Calculations on a vacuum-separated Hf$_{0.5}$Zr$_{0.5}$O$_{2}$ (110) slab containing 6 cation planes and constructed from the tetragonal structure (space group P42/nmc) (indexed on a 3.6 × 3.6 × 5.2 Å cell, Hf and Zr in alternate planes, at +1.5% biaxial strain, bare, held to its symmetry) with r²SCAN+rVV10 (remark: not checked against measurements; keeps its phase only while its symmetry is held; the k-mesh can miss a band edge) yield an ionisation potential averaged over the two faces of 7.23 eV, a mean electron affinity of the two faces of 3.59 eV and a theoretical bandgap energy (counting any surface states) of 3.63 eV.

Calculations on a polar o-phase (Pca21) HfO$_{2}$ (010) film with 3 layers of metal ions and vacuum on both sides (polar axis along c, clean surfaces) with HSE06 on r²SCAN+rVV10 geometries (remark: this method missed its lab check; it may have no barrier to the lower form; only metastable; the k-mesh can miss a band edge) yield a bulk-referenced IP of the surface with the higher vacuum energy of 8.87 eV and a depth of the bulk valence band maximum below the lower of the two surface vacuum levels of 8.67 eV.

With one-shot HSE06 on r²SCAN+rVV10 orbitals and geometries, we obtain for a polar o-phase (Pca21) ZrO$_{2}$ (010) film with 6 layers of metal ions and vacuum on both sides (c as the polar axis, uptake of 1 HF per surface in a 27 Å² cell) (remark: this method missed its lab check; sensitive to the arrangement of H; the k-mesh can miss a band edge) an ionization energy from the bulk VBM averaged over both surfaces of 8.95 eV.

Calculations on a substrate-free brookite-type TiO$_{2}$ film ((210) orientation, 3 cation layers) (clean slab, indexed to a 9.2 × 5.4 × 5.1 Å bulk cell) with one-shot HSE06 on r²SCAN+rVV10 orbitals and geometries (remark: this method missed its lab check; the k-mesh can miss a band edge) yield an ionization energy from the bulk VBM averaged over both surfaces of 8.21 eV.